We ran harmonic transition-state theory on RPBE//rev-vdW-DF2 on the H-transfer step from adsorbed MoO(OH)I₂ to the Mo(321) surface, MoO(OH)I₂* → MoO₂I₂* + H* (remark: the barrier may be far too high, as the path may not begin at the reactant's lowest pose) and found that its log10 k_b (s⁻¹ per site, unit coverages) at 300 °C is 0.5.
When SiClF₃(ads) → SiClF₂(ads) + F(ads) on Si-terminated tetragonal MoSi₂(112) is calculated with harmonic transition-state theory on RPBE//rev-vdW-DF2 (remark: only an estimate, as no saddle converged), the log10 k_b (s⁻¹ per site, unit coverages) at 300 °C is -5.4 and the log10 of the reactive sticking coefficient at 300 °C is -14.2.
We ran harmonic transition-state theory on rev-vdW-DF2 on the dissociation of adsorbed O₃ into adsorbed O₂ and O on Ru(0001) with 1.9 preadsorbed Cp ligands per nm² (cell cross-section 1.59 nm^2) (remark: this method missed its lab check on clean surfaces' barriers; an adsorbed state may be short-lived; no saddle, as the path falls straight to the products; may be too fast, as any rise to the separated fragments isn't counted; a reactant or product has no intact minimum) and found that its log10 k_b (s⁻¹ per site, unit coverages) at 300 °C is -12.6.